First-principles data

1. ZrTi4Nb3N8 (space group R3m): PET-OMAD-S (machine-learned potential) (remark: without LO-TO splitting) highest zone-center phonon frequency 613 cm⁻¹
2. CdHgSe2 (space group #115), under biaxial strain of -4.5% in the (001) plane: DFT (LDA) (remark: without LO-TO splitting) highest zone-center phonon frequency 194 cm⁻¹
3. NbMoN2 (space group P-3m1): DFT-PBEsol (remark: without LO-TO splitting) highest zone-center phonon frequency 612 cm⁻¹
4. TaTe2 (space group #166): DFT (LDA) (remark: without LO-TO splitting) highest zone-center phonon frequency 220 cm⁻¹